{"compound": "orthorhombic CuNi(CN)4", "space_group": "Cmcm", "method": "r²SCAN+rVV10", "effective electron mass in the b direction [m_0]": 6.7, "electron effective mass along [100] [m_0]": 6.7}